{"compound": "clean m-HfO2(-111)", "system": "surface Hf atom (bonded to 6 O, and to Cl of the adsorbate; 1.2 Å below the adsorbate-free surface's top heavy atom; one of 2 alike) beside the adsorbed product of the step HfCl3* → HfCl2* + Cl* (earlier: HfCl4 dissociates at its bond to Cl), coverage = 0.76/nm2", "method": "r²SCAN on r²SCAN+rVV10 geometries", "remark": "the product may have lower forms", "ground-state Bader charge of Hf [e]": 2.62, "Hf Bader charge (core-hole state, incl. hole charge) [e]": 2.75, "full span of initial-state Hf 4f7/2 XPS shifts within the set of like atoms (highest − lowest) [eV]": 0.28}
{"compound": "titanium trialuminide", "space_group": "I4/mmm", "system": "Hf atom occupying an Al lattice site (Hf_Al), most stable of the symmetry-inequivalent sites", "method": "r²SCAN", "Hf Bader charge [e]": 0.42, "Hf magnetic moment [Bohr magnetons]": 0.0, "Ω_rel [Å³]": 7.8, "closest Hf-Ti contact [Å]": 2.81, "closest Hf-Al contact [Å]": 2.89}
{"compound": "zircon-type hafnium silicate", "system": "Hf vacancy (V_Hf), charge 0, atom: Hf with 7 O at 1.97 to 2.23 Å, 3.7 Å from the defect", "method": "r²SCAN", "ground-state Bader charge of Hf [e]": 2.71, "defect-induced change in the Bader charge on hafnium [e]": -0.03}
{"compound": "α-cristobalite SiO2 (101) with silanol number αOH = 4.9 nm⁻² (single silanols)", "system": "Hf atom (in C8H13HfO; bonded to O and 6 C, and to O of the surface) of the adsorbed product of the step O-H* + Hf(MeCp)2Me(OMe) → O-Hf(MeCp)Me(OMe)* + MeCpH, coverage = 0.61/nm2", "method": "r²SCAN on r²SCAN+rVV10 geometries", "remark": "the product may have lower forms", "ground-state Bader charge of Hf [e]": 2.35, "Hf Bader charge (core-hole state, incl. hole charge) [e]": 2.35, "adsorbate's uptake of Bader electrons in response to core ionisation (overstates the charge transfer)": 0.20}
{"compound": "Si3N4(10-10) (β phase, NH2: 4.5 nm⁻², NH: 4.5 nm⁻²)", "system": "Hf atom (bonded to 4 Cl, and to 2 N of the surface) of intact adsorbed HfCl4, coverage = 0.76/nm2", "method": "r²SCAN on r²SCAN+rVV10 geometries", "ground-state Bader charge of Hf [e]": 2.44, "Hf Bader charge (core-hole state, incl. hole charge) [e]": 2.45, "adsorbate's uptake of Bader electrons in response to core ionisation (overstates the charge transfer)": 0.27}
{"compound": "HZO", "space_group": "Pc", "system": "F-vacancy pair (F_O–V_O), polar orthorhombic phase, Hf and Zr in alternate (001) planes, charge +1, on the O site with 2 Hf at 2.12 to 2.24 Å and 2 Zr at 2.15 to 2.26 Å and the O site with 2 Hf at 2.04 to 2.13 Å and 1 Zr at 2.17 Å, atom: Hf with 5 O at 2.09 to 2.15 Å and 1 F at 2.15 Å, 2.0 Å from the defect", "method": "r²SCAN", "ground-state Bader charge of Hf [e]": 2.33, "defect-induced change in the Bader charge on hafnium [e]": -0.33}
{"compound": "copper", "space_group": "Fm-3m", "system": "(111) cleavage through a layer of substitutional Hf on Cu sites, Hf coverage 4.52 atoms nm⁻² or 1 per 4 primitive 1×1 cells, no net cell charge, cleavage through a 2.06 Å interlayer gap, Hf on the relaxed free surface after separation", "method": "r²SCAN", "Hf Bader charge [e]": 1.38, "closest Hf-Cu contact [Å]": 2.58, "signed perpendicular distance Δz of Hf above the outermost atom of the host [Å]": 0.52}
{"compound": "am-InGaZnO4 with a surface OH concentration of 6.9 per nm²", "system": "Hf atom (bonded to 4 N, and to O of the surface) of intact adsorbed Hf(NMe2)4, coverage = 0.86/nm2", "method": "r²SCAN on r²SCAN+rVV10 geometries", "remark": "one small patch, and a learned potential made the glass; the surface is metastable, as it has a lower form", "ground-state Bader charge of Hf [e]": 2.41, "Hf Bader charge (core-hole state, incl. hole charge) [e]": 2.40, "adsorbate's uptake of Bader electrons in response to core ionisation (overstates the charge transfer)": 0.19}
{"compound": "amorphous HfO2 between Ru(0001) electrodes", "system": "Hf atom (bonded to 6 O at 2.01 to 2.36 Å and 1 Ru at 2.86 Å; 2.7 Å into the amorphous HfO2 from the electrode's outer plane) in a stack", "method": "r²SCAN", "remark": "one small model of the interface; the stack has a lower, rebuilt form", "ground-state Bader charge of Hf [e]": 2.59, "electron gain on the core-hole atom in bands within about 1 eV of the Fermi level": 0.28}
{"compound": "bare W(110) slab", "system": "Hf atom (bonded to 4 Br, and to W of the surface) of intact adsorbed HfBr4, coverage = 0.88/nm2", "method": "r²SCAN on r²SCAN+rVV10 geometries", "remark": "at best metastable, as a reacted form is lower", "ground-state Bader charge of Hf [e]": 1.64, "Hf Bader charge (core-hole state, incl. hole charge) [e]": 1.24, "adsorbate's uptake of Bader electrons in response to core ionisation (overstates the charge transfer)": 1.23}
{"compound": "hydroxylated monoclinic ZrO2(-111), with 4.5 bridging OH per nm²", "system": "Hf atom (in Cl3Hf; bonded to 3 Cl, and to 3 O of the surface) of the adsorbed product of the step O-H* + HfCl4 → O-HfCl3* + HCl, coverage 0.75 per nm²", "method": "r²SCAN on r²SCAN+rVV10 geometries", "remark": "the product may have lower forms", "ground-state Bader charge of Hf [e]": 2.50, "Hf Bader charge (core-hole state, incl. hole charge) [e]": 2.57, "adsorbate's uptake of Bader electrons in response to core ionisation (overstates the charge transfer)": 0.50}
{"compound": "W(001)/o-Hf0.5Zr0.5O2/W(001) heterostructure with excess O at an areal density of 6.0 nm⁻²", "system": "Hf atom (bonded to 7 O at 2.09 to 2.27 Å; 2.3 Å from the defect's centre; 2.8 Å into the orthorhombic Hf0.5Zr0.5O2 from the electrode's outer plane that the polarization points away from) at an O vacancy (3.9 Å into the orthorhombic Hf0.5Zr0.5O2 from the electrode's outer plane that the polarization points away from) in a stack", "method": "r²SCAN", "remark": "one small model of the interface; the stack has a lower, rebuilt form; includes a wider rearrangement of the stack", "ground-state Bader charge of Hf [e]": 2.71, "electron gain on the core-hole atom in bands within about 1 eV of the Fermi level": 0.41}
{"compound": "single Hf atom on S-deficient freestanding monolayer 1H-NbS2, one S atom removed from the top surface", "system": "adsorption minimum, atom coming from beneath the sheet", "method": "rev-vdW-DF2", "net Bader charge of Hf [e]": 1.63, "m_Hirshfeld(Hf) [Bohr magnetons]": 0.00, "net spin moment [Bohr magnetons]": 0, "shortest Hf–S distance d_min [Å]": 2.31, "shortest Hf–Nb distance d_min [Å]": 3.10}
{"compound": "hafnium disilicide", "space_group": "Cmcm", "system": "C49 structure, axes c < a < b", "method": "r²SCAN", "Bader charge of Hf (on the site beside 10 Si) [e]": 1.41, "Bader charge of Si (on the site beside 4 Si and 4 Hf) [e]": -0.55}
{"compound": "Pt(111)/a-HfO2/Pt(111)", "system": "Hf atom (bonded to 6 O at 2.04 to 2.16 Å; 2.9 Å into the amorphous HfO2 from the electrode's outer plane) in a stack", "method": "r²SCAN", "remark": "one small model of the interface; the stack has a lower, rebuilt form", "ground-state Bader charge of Hf [e]": 2.65, "electron gain on the core-hole atom in bands within about 1 eV of the Fermi level": 0.11}
{"compound": "Si(100)-(2×1) with every dimer capped by one NH2 and one H, the NH2 groups aligned on one side of the row", "system": "Hf atom (in Cl3Hf; bonded to 3 Cl, and to 2 N of the surface) of the adsorbed product of the step N-H* + HfCl4 → N-HfCl3* + HCl, coverage = 0.85/nm2", "method": "r²SCAN on r²SCAN+rVV10 geometries", "remark": "the product may have lower forms; less sure, as electrons probably drifted into a level that the hole pulls down", "Hf Bader charge (core-hole state, incl. hole charge) [e]": 2.35, "adsorbate's uptake of Bader electrons in response to core ionisation (overstates the charge transfer)": 0.51}